An interstitial Sc atom in Si (charge +1, spin 1, about C3v symmetry, nucleus: Si with 4 Si at 2.35 to 2.36 Å, 5.97 Å from the atom with the most spin, mean of 3 alike) was studied in HSE06 hybrid DFT (remark: the ground state is unsure; the isotropic part lacks core polarization), where its ²⁹Si isotropic hyperfine coupling constant equals -8.80 MHz and its ²⁹Si anisotropic HFCC A_aniso (A∥ = A_iso + 2A_aniso) equals -0.18 MHz.